Q: What does rev-vdW-DF2 give for CH₂C(CH₂)CH₂O_ads on ruthenium (101̄1)?
A: The shortest bond from adsorbate C to surface Ru is 2.16 Å, the shortest bond from adsorbate H to surface Ru is 1.98 Å, the shortest bond from adsorbate O to surface Ru is 2.07 Å, the longest C-C bond length within the adsorbate is 1.52 Å, the C-H bond length within the adsorbate is 1.15 Å and the C-O bond length within the adsorbate is 1.44 Å.